Simulation summary

Be4CrO5 [P42/mmc] / r²SCAN+U / formation energy -2.79 eV/atom
CsF7V2 [C2, No. 5] / r²SCAN+U / formation energy -3.15 eV/atom
F2HfLi4O3 [Immm, No. 71] / DFT-r2SCAN / formation energy -3.05 eV/atom
CuNaSe2Sn [P4/nmm, No. 129] / DFT-HSE06 / formation energy -0.60 eV/atom
LaNb3O6 [Immm] / DFT-r2SCAN / formation energy -2.86 eV/atom
MgNiIn2 [Cmcm] / DFT-r2SCAN / formation energy -0.18 eV/atom
CeTcSi2 [P21/m] / DFT-PBE / formation energy -0.66 eV/atom
CaNi2Sn [R-3m, No. 166] / DFT-r2SCAN / formation energy -0.28 eV/atom
H6NaReTh [F-43m, No. 216] / DFT-r2SCAN / formation energy -0.47 eV/atom
Ag3Ba2Br2O4 [I4/mmm, No. 139] / rev-vdW-DF2 / formation energy -1.25 eV/atom
Tc2U [Cmcm, No. 63] / DFT-r2SCAN / formation energy -0.07 eV/atom
CeMgNP [R-3m, No. 166] / DFT-r2SCAN / formation energy -1.32 eV/atom